Computed values

Mn2TiS4 (C2/m); r²SCAN; C11: 123 GPa; C12: 38.5 GPa; C13: 54.1 GPa; C22: 128 GPa; C23: 32.6 GPa; C33: 135 GPa
tetragonal Ac2 Be2 O7 Si1 (P-421m); HSE; computed smallest direct band-gap energy Eg,dir: 5.85 eV; computed electronic band gap Eg with SOC included: 5.76 eV; computed min. direct gap (incl. SOC): 5.76 eV
rhombohedral As2 Ba2 O6 Pb1 (R-3m); r²SCAN; average electron effective mass: 1.10 m₀
monoclinic Au1 Sr1 Te3 V1 (P21/m); HSE; computed E_gap: 0.00 eV
Cs2YPu3O12 (C2/m); r²SCAN; average volume per atom: 18.8 Å³ per atom
HoAu (Cmcm); r²SCAN; resistivity × MFP, worst axis: 17.1 ×10⁻¹⁶ Ω m²
triclinic Fe1 Ga2 O6 Sn1 (P1); HSE; size of the largest magnetic moment inside any iron atomic sphere: 3.42 Bohr magnetons
Y8ZnTe4S3 (R-3m); r²SCAN+rVV10; real dielectric function ε1(633 nm): 0.19; optical dielectric constant (imaginary part, 633 nm): 7.3